{"compound": "Sr2In", "space_group": "Pnma", "system": "spin-orbit: if heavy", "method": "r2SCAN", "logarithmic mean energy of the phonons that couple in r2SCAN, with any correction for spin-orbit coupling [meV]": 6.3, "London penetration depth without defects in r2SCAN, with any correction for spin-orbit coupling [nm]": 151, "coherence length without defects in r2SCAN, with any correction for spin-orbit coupling [nm]": 1836, "product of λ and the phonons' mean square energy in r2SCAN, with any correction for spin-orbit coupling [meV²]": 29}
{"compound": "Hf2Mo3Si", "space_group": "P6_3/mmc, hexagonal", "system": "(10-10) face", "method": "r2SCAN", "work function [eV]": 4.35}
{"compound": "TlGeAs", "space_group": "P-3m1", "method": "r2SCAN+rVV10", "ratio of the second-greatest to the greatest of the three principal plasma energies": 1, "share of sunlight that a flat surface absorbs [%]": 45, "transmittance of daylight through a film 10 nm thick [%]": 33, "plasmonic quality −ε1/ε2 at 1064 nm": 0.71, "reflectance at 1064 nm [%]": 70, "contrast of the reflectance between polarisations at 1064 nm [points]": 7}
{"compound": "B4O8Si", "space_group": "C2, monoclinic", "method": "r2SCAN", "electronic permittivity by r2SCAN": 2.61}
{"compound": "As2Ba2GeP2", "space_group": "I2_12_12_1, orthorhombic", "system": "temperature: 300", "method": "derived from AMSET without the carriers' screening of phonons (r2SCAN's bands fitted to HSE06's, with spin-orbit coupling), and from the phonons' Boltzmann equation (r2SCAN)", "peak figure of merit with electrons at 600 K for the lattice scaled from 300 K": 0.77}
{"compound": "Li8Sb", "space_group": "P-3m1", "system": "(11-20) surface", "method": "r2SCAN", "surface energy [J/m2]": 0.56}
{"compound": "chalcopyrite As2BeSi", "method": "r2SCAN", "lattice thermal conductivity along a at 300 K by the Boltzmann equation in r2SCAN [W/(m K)]": 123.16, "lattice thermal conductivity along b at 300 K by the Boltzmann equation in r2SCAN [W/(m K)]": 123.16, "lattice thermal conductivity along c at 300 K by the Boltzmann equation in r2SCAN [W/(m K)]": 124.72, "free path beyond which half of the heat is carried at 300 K by the Boltzmann equation in r2SCAN [nm]": 383.0, "mean lattice thermal conductivity with one isotope of each element at 300 K by the Boltzmann equation in r2SCAN [W/(m K)]": 124.88, "share of the heat-carrying phonons' scattering that is by four-phonon collisions at 300 K by the Boltzmann equation in r2SCAN [%]": 14.0}
{"compound": "sodium metaniobate (NaNbO3)", "space_group": "R-3c, rhombohedral", "method": "r2SCANh, of the electrons alone, at long wavelengths", "birefringence": 0.357, "refractive index": 1.888}
{"compound": "Ba3BiN6", "space_group": "Pm-3, cubic", "method": "r2SCAN", "root-mean-square Fermi velocity [10⁵ m/s]": 1.20, "plasma frequency along a [eV]": 0.89, "plasma frequency along b [eV]": 0.89, "plasma frequency along c [eV]": 0.89}
{"compound": "BeLiNi2", "space_group": "Fm-3m, cubic", "method": "PBEsol", "net magnetic moment [μB/atom]": 0.00}
{"compound": "Bi2O6Sr", "space_group": "P-31m, trigonal", "system": "(0001) face", "method": "r2SCAN", "surface energy [J/m2]": 0.74}
{"compound": "WBO3", "space_group": "R-3c", "system": "temperature: 300, grain: 20", "method": "r2SCAN+U", "share of the heat-carrying phonons' scattering that is by four-phonon collisions at 300 K by the Boltzmann equation in r2SCAN+U [%]": 3.5, "free path beyond which half of the heat is carried at 300 K by the Boltzmann equation in r2SCAN+U [nm]": 93.0}